DFT results

Task: estimate the r2SCAN meta-GGA result for icosahedral boron arsenide (B6As).
Answer: mean κ_lat (T = 300 K) 138.3 W/(m K), κL perpendicular to c at 300 K 147.3 W/(m K), lattice thermal conductivity parallel to c (300 K) 120.4 W/(m K) and direction-averaged lattice contribution to the thermal conductivity at 300 K with every element isotopically pure 149.3 W/(m K)
Experiment gives B6As (R-3m) a thermal conductivity of 120 W/(m K) (boron carbide type, rhombohedral, 300 K, crystal orientation not reported) and a thermal conductivity of 1.2 W/(cm K) (single crystal, 298 K).

Task: estimate the PET-MAD-S 1.6 (machine-learned potential) result for the Cu-Pt compound CuPt4 (I4/m).
Answer: lowest zone-centre optic mode frequency (negative when imaginary) 94.67 cm⁻¹

Task: estimate the GGA-PBEsol result for Ir2InPb (P4/mmm) (on the lattice of Ir2InGa) (remark: without LO-TO splitting).
Answer: highest optical phonon frequency at Γ 237 cm⁻¹

Q: What does r2SCAN meta-GGA give for the Sr-Ag-Au-Al compound SrAgAuAl3 (P63/mmc)?
A: The formation enthalpy is -0.44 eV/atom.

Q: What does r2SCAN meta-GGA give for Sc2S2Te (Immm)?
A: The longest center-to-vertex distance in the S coordination polyhedron is 2.578 Å.

Task: estimate the GFN1-xTB (tight binding) result for InAl2PAs2 (P3m1) (under uniaxial strain of -1% in the [0001] direction).
Answer: average volume per atom 23.0 Å^3/atom

Q: What does r2SCAN meta-GGA give for Li2CdSnSeSTe2 (Cm)?
A: The computed band gap is 0.94 eV.

Task: estimate the GGA-PBEsol result for CdSiBi2 (I-42d) (under uniaxial strain of -2% in the [100] direction).
Answer: average volume per atom 32.9 Å^3/atom

Q: What does r2SCAN meta-GGA give for the Pd-Au-Sn compound PdAuSn (F-43m) (remark: without LO-TO splitting)?
A: The highest optical phonon frequency at Γ is 160 cm⁻¹.

Q: What does PET-MAD-S 1.6 (machine-learned potential) give for ordered BaSe0.5Te0.5 (P4/mmm)?
A: The average volume per atom is 40.1 Å^3/atom.

Q: What does HISS+SOC give for La2Ni3Ge (lanthanum nickel germanide) (P-6m2) ((0001)-plane biaxial strain: +1%)?
A: The computed band gap is 0.00 eV.

Q: What does HSE06 hybrid DFT give for SrZnO2 (strontium zinc oxide) (R-3m) (+2.4% (0001) biaxial strain, out-of-plane dimension fixed)?
A: The average nearest-neighbor distance ⟨dNN⟩ is 1.966 Å, the minimum distance from Zn to its nearest neighbors is 1.761 Å and the longest center-to-vertex distance in the Zn coordination polyhedron is 1.761 Å.